[r2SCAN+U] Sr5Mn5O13 (P4/m), at 300 K: upper cut-off frequency enclosing 50% of the integrated spectral thermal conductivity κ(ω) = 69 cm⁻¹, upper cut-off frequency enclosing 90% of the integrated spectral thermal conductivity κ(ω) = 263 cm⁻¹
[r2SCAN] NaDyPd6O8 (sodium dysprosium palladium oxide) (Pm-3), temp. 300 K: third-order force as a percentage of the second-order force for classical thermal displacements = 16, four-phonon share of heat-carrying phonon scattering in per cent = 11, Wigner coherence term as a percentage of total κL = 3
[PBEsol+U] α-cobalt metavanadate (C2/m): strongest IR peak position = 537 cm⁻¹, intensity of the strongest IR band = 4755 km/mol, total IR intensity = 11629 km/mol, maximum polar-mode LO frequency ωLO = 941 cm⁻¹
[r2SCAN+rVV10 and r2SCAN] AgHg2AlSe4 (silver mercury aluminum selenide) (I-42m): largest longitudinal piezoelectric stress constant = 0.59 C/m², maximum longitudinal piezoelectric coefficient d33* = 14.7 pC/N, max. piezo charge constant d (shear mode) = 32.2 pC/N, absolute hydrostatic piezoelectric constant dh = 0.0 pC/N, largest longitudinal piezoelectric voltage constant = 76.8 mV m/N, maximum thickness-mode electromechanical coupling coefficient k_t² = 2.3 %